Computed values

## tetragonal CsNa₂PO₄ (space group #121)
TASK results
m_e*: 0.49 m_e

## monoclinic C₆H₆Se₄ (space group #4)
r²SCAN+D3(BJ) results
m_e*: 2.07 m_e

## calcium ferrite-type CaAl₂O₄
DFT-HSE06 results
m_e*: 0.81 m_e

## monoclinic CdZn₄Se₃Te₂ (space group #8), (001)-plane biaxial strain: +1.6%, cell clamped out of plane
DFT (LDA) results
m_e*: 0.05 m_e

## Ga2Se3 (space group P61)
DFT-PBEsol results
m_e*: 0.12 m_e

## triclinic C₁₄H₁₂O₈S₄ (space group #2), 4.5 GPa
HSE06+D3(BJ) results
remark: doubtful: the k-points may have missed a band edge, or a crossing of bands
m_e*: 2.89 m_e

## C16H12N8Se2 (space group P-1), at 4.5 GPa
r²SCAN+D3(BJ) results
remark: doubtful
m_e*: 3.25 m_e

## monoclinic C₁₈H₁₆O₄S₂ (space group #14), 2 GPa
r²SCAN+D4 results
m_e*: 7.47 m_e

## triclinic Li₂ZnBr₂I₂ (space group #1)
GLLB-SC results
m_e*: 0.50 m_e

## C3H5N3O8 (space group Cmc21), -1% biaxial strain in the (001) plane
rVV10 results
remark: doubtful
m_e*: 6.40 m_e

## BaSrSc2F10 (space group C2)
DFT-PBEsol results
remark: doubtful
m_e*: 6.16 m_e

## Y6ScInN8 (space group P2/m), -1.6% uniaxial strain along [100]
DFT-r2SCAN results
m_e*: 0.28 m_e

## trigonal ordered MgS₀.₁₂₅Se₀.₈₇₅ (space group #156)
vdW-DF-C09 results
m_e*: 0.20 m_e

## rhombohedral LaClAt₂ (space group #160)
r²SCAN+D3(BJ) results
remark: doubtful
m_e*: 1.16 m_e

## tetragonal RbKH₂I₄ (space group #79)
DFT-PBEsol results
m_e*: 0.29 m_e

## 3C-SiC (space group #216), (111)-plane biaxial strain: +2%, cell clamped out of plane
DFT-PBEsol results
m_e*: 0.29 m_e
experiment: unstrained SiC (3C, F-43m): electron mass = 0.32 m_e (conductivity)

## monoclinic Ca₂HgO₂I₂ (space group #12)
DFT-r2SCAN results
m_e*: 0.43 m_e

## monoclinic Mg₂PbO₄ (space group #12)
DFT-PBEsol results
m_e*: 0.25 m_e

## RbTaF6 (space group Cmme), at 2.5 GPa
optB88-vdW results
remark: doubtful
m_e*: 9.03 m_e

## triclinic HfSnMo₂O₁₀ (space group #2)
DFT-PBEsol results
remark: doubtful
m_e*: 1.80 m_e

## Al6TeO12 (space group R-3)
SOGGA11 results
m_e*: 0.56 m_e

## tetragonal K₃CuS₂ (space group #141)
DFT-HSE06 results
m_e*: 0.42 m_e

## monoclinic Ti₃SnO₈ (space group #3)
GLLB-SC results
m_e*: 1.50 m_e

## tetragonal SrVAlS₄ (space group #125)
DFT-HSE06 results
m_e*: 1.85 m_e